Calculated properties

RuRhCo$_2$Al$_4$ (Pmm2, orthorhombic), uniaxial strain ∥ [001]: +1% / WC / density of states within about 0.4 eV of the Fermi level 0.403 states/eV per atom
GaSe, sheet, both in-plane lattice constants changed by +4% / LDA (remark: without LO-TO splitting) / highest zone-center phonon 297 cm⁻¹
Zn4SSe2Te (P3m1) / r2SCAN / hole mass (harmonic mean over directions) 0.320 m_e
InAlN2 (Cm), -2.25% uniaxial strain along [010] / PBEsol / volume 12.7 Å³ per atom